Computed values

crystal	space group	system	functional	remark	result
3R-molybdenum disulfide	No. 160	Al in an interstitial position (Al_{i})	r²SCAN+rVV10 with HSE06 band edges	a lower state may be missing	(2+/1+) thermodynamic transition level above the valence band edge 0.52 eV; (2+/1+) thermodynamic transition level below the conduction band edge 0.91 eV
layered hexagonal (held flat) GaN with Zr on 12.5% of the cation sites and compensating vacancies on 4.17% of the cation sites	-	stress-free, one quasi-random Ga40Zr6N48 cell	HSE06 on r²SCAN+rVV10 geometries	not checked against measurements	valence band edge relative to the wurtzite VBM, with levels aligned at the anions 0.06 eV; conduction-band offset relative to the wurtzite phase, aligned at the anions -0.04 eV
Mo(NMe2)4 adsorbed on β-Si3N4(0001) with 6.0 NH2 and 6.0 NH per nm²	-	coverage 0.67 per nm², intact	ωB97M-V//r²SCAN+rVV10	not checked against measurements	adsorption energy E_ads (negative = exothermic) -0.70 eV
hydroxylated monoclinic ZrO2 (-111) facet with 4.5 μ-OH groups per nm²	-	surface Zr atom (bonded to 7 O, and to Cl of the adsorbate; 1.1 Å below the adsorbate-free surface's top heavy atom) beside reacted Si(nPr)Cl3 (split into C3H7Cl2Si (on O and Zr) and Cl (on Zr)), areal coverage of 0.75 per square nanometer	HSE06 ΔSCF on r²SCAN+rVV10 geometries	its lab check passed, but had no case like this; other products may be lower; less sure for a transition metal in a compound	Zr 3d5/2 chemical shift referenced to the substrate's own Zr 3d5/2 line 0.32 eV
clean ruthenium (0001) surface	-	reaction Ru(cymene)(chd) → Ru(cymene)* + chd* (Ru(cymene)(chd) = (1,3-cyclohexadiene)(p-cymene)ruthenium) at a full inhibitor layer of acetic acid (bound by AcOH → C2H3O2* + ½ H2; 7.6 per nm²), less one molecule per cell,, 1.57 nm² supercell	optB88-vdW//r²SCAN+rVV10	not checked against measurements; a surface atom is drawn up, over an unknown barrier; from a constrained structure, not a true saddle; its electronic state is in doubt	TS energy relative to separated reactants 6.40 eV; transition-state energy relative to the adsorbed state 7.13 eV; change in transition-state energy due to the inhibitor (inhibited − uninhibited, most favorable site on each) 8.46 eV
YZnGa	P63/mmc	r2SCAN structure	LAK + Boltzmann transport with a constant mean free path	the same calculation in r2SCAN missed its lab check; a component's sign depends on the scattering that is assumed	weak-field ordinary Hall coefficient at 295 K with the magnetic field along the a axis 0.942 ×10⁻¹⁰ m³/C; low-field ordinary R_H (295 K, H ∥ c) -1.11 ×10⁻¹⁰ m³/C; directionally averaged low-field Hall coefficient R_0 at T = 295 K 0.257 ×10⁻¹⁰ m³/C
unpassivated Si(100) surface, p(2×2) reconstruction with buckled dimers	-	etch step (*Si)2(*SiI)SiI → the surface without it + SiI2(g) (SiI2 leaving, with its neighbour's I; once the site has reacted with 1 I2), 1.18 nm² surface cell	HSE06-D3(BJ)//r²SCAN+rVV10	r2SCAN+rVV10 missed its lab check on desorption; for the first to leave a perfect terrace	reaction energy to the separated products 6.25 eV; energy of the desorbed gaseous product relative to its adsorbed state 3.11 eV
amorphous Si40C44H60 (SiC:H, [H] = 42 at.%)	-	reaction Si-Si + NH3 → Si-NH2 + H-Si of one molecule with one Si-Si bond, at one 2.31 Å bond picked as typical, with the attacked Si bonded to 1 H, 2 C and 1 Si, and the leaving Si to 2 C and 2 Si at angles of 103°, 113° and 114° to the bond, with the molecule beside it, before it reacts	r²SCAN+rVV10	the glass is a bond-switching model	Si···Si separation between the attacked centre and the departing atom 2.31 Å; Si···N separation of the attacked centre and the guest molecule's N 3.36 Å; d(N_molecule–H_transferred) 1.02 Å; distance between the leaving Si and the transferred H 3.98 Å
perovskite-type SrTiO3 in which zirconium replaces 1 of the titanium atoms in 4 formula units	-	stress-free, space group P1, pseudocubic axes a ≤ b ≤ c	DFT-LDA	not checked against measurements; the cell is polar, so this may be a frozen ferroelectric's response; omits the quantum motion that keeps real SrTiO3 non-polar; includes local shifts around the defects	P_ionic from formal oxidation states 9.9 μC cm⁻²
atomic O on the Al/Ir-terminated IrAl(110) surface	-	2.0 O atoms/nm², most stable site	rev-vdW-DF2	-	height of the oxygen atom over the uppermost atoms of the pristine surface 1.03 Å; nearest-neighbor O–Al distance 1.83 Å; nearest-neighbor O–Ir distance 2.20 Å; q_Bader(O) -1.39 e
interstitial H in amorphous Ga-Zn oxide (Ga:Zn = 1:1)	-	charge -1, with H bonded to Ga at 1.56 Å, and 2.53 Å from the nearest O	r²SCAN	a learned potential made the glass; this method's wavenumbers just missed their lab check	highest harmonic vibrational frequency of H 1919 1/cm; net Bader charge of H -0.39 e
polar orthorhombic (Pca21) Hf0.5Zr0.5O2	-	(011) thin film under +1% epitaxial strain, equal biaxial, one Hf16Zr16O64 SQS supercell, single-domain, Cartesian 1 along the longest lattice vector of the polar cell, 3 along +P with fluorite as the zero of polarization	r²SCAN	not checked against measurements	elastic modulus C44 90 GPa; elastic modulus C55 79 GPa; elastic modulus C66 122 GPa